Computed values

* Ga2TeSe in #187, P-6m2 site ordering, fraction of unlike pairs = 35%: PBE+rVV10L (remark: doubtful: it includes the strain energy of another functional's geometry) relative energy vs. the P-6m2 ordering with 30% heteroatomic pairs 0.416 meV/atom
* MoSSe in #164, P-3m1 site ordering, fraction of unlike pairs = 10%: PBE+D3(BJ) relative energy vs. the P-6m2 ordering with 30% heteroatomic pairs -2.290 meV/atom